1. LaLuCu₂O₂Se₂ [P4mm], -1.6% [100] uniaxial strain: PBEsol theoretical band gap 1.05 eV
2. gold(I) fluoride [I4₁/amd]: PBEsol theoretical band gap 0.39 eV